DFT results

| Formula | Space group | Method | Density of states within about 0.4 eV of the Fermi level [states/eV per atom] |
|---|---|---|---|
| orthorhombic PdIrNb2Si2 | Pmc2_1, #26 | vdW-DF3-opt1 | 0.503 |